DFT results

At the DFT-HSE06 level, the (100) surface plane of In2AgNaTe4 (I-42m, tetragonal) (t_film = 16.0 Å) shows an E_vac − E_CBM of 4.36 eV.